With r²SCAN+rVV10, we obtain for KLi4Sb4 (Immm) a spin polarisation of the current, negative for the minority spin of 0.0 %.